| compound | space group | system | functional | near-Fermi-level density of states (DOS, window half-width ≈ 0.4 eV) [states/eV per atom] |
|---|---|---|---|---|
| Al12W | Im-3 | - | DFT (PBEsol) | 0.318 |
| nickel cobalt sulphide | I4_1/amd | neutral interstitial Co (Co_{i}), supercell of 28 atoms | DFT (PBEsol) | 0.462 |
| hexagonal Laves phase Al2Hf | - | Hf-site Zr (Zr_{Hf}), 1-in-12 replacement | DFT (PBEsol) | 0.358 |
| Ga2Li3 | R-3m | neutral Ga-site vacancy (V_{Ga}), supercell of 35 atoms | DFT (PBEsol) | 0.243 |